Simulation summary

tetragonal GaAlK2Se4 [I-4]
functional: r2SCAN
E_f: -1.20 eV atom⁻¹